Computed values

Q: What does r2SCAN give for the W_{Hf}–H_{i} complex in HfZrO4 [Pc] (overall spin moment 2 μB when the defect charge is +1, 1 μB when it is 0, metastable arrangement when it is +1) (remark: a lower electronic state was found; one vibration describes it poorly; from an extrapolated curve; such barriers missed their lab check, and real ones can be far lower)?
A: The non-radiative electron-capture barrier by Marcus theory, starting from charge state +1 is 0.07 eV.

Q: What does HSE06 give for interstitial H in zinc-blende GaP [F-43m] (net spin 1 μB at charge 0 and 0 μB at charge -1, in a metastable form at charge 0) (remark: one charge is never the lowest (negative U); other motions may carry the capture; such barriers missed their lab check, and real ones can be far lower)?
A: The non-radiative electron-capture barrier by Marcus theory, starting from charge state 0 is 0.60 eV.

Q: What does DD-r2SCAN give for Ag on Ge's site in rutile GeO2 [P42/mnm] (net spin 0 μB at charge +1 and 1 μB at charge 0, in a metastable form at charge +1) (remark: such barriers missed their lab check, and real ones can be far lower)?
A: The non-radiative electron-capture barrier by Marcus theory, starting from charge state +1 is 2.19 eV, the classical hole trapping barrier from configuration-coordinate potential energy curves, defect charge 0 before capture is 0.03 eV and the Marcus barrier for hole capture in charge state 0 is 0.02 eV.

Q: What does HSE06 give for the C_{Si}–V_{O} complex in quartz (SiO2) [P3221] (overall spin moment 0 μB when the defect charge is +2, 1 μB when it is +1, metastable arrangement when it is +1) (remark: one charge is never the lowest (negative U); an unsure charge correction; other motions may carry the capture; such barriers missed their lab check, and real ones can be far lower)?
A: The non-radiative electron-capture barrier by Marcus theory, starting from charge state +2 is 0.11 eV.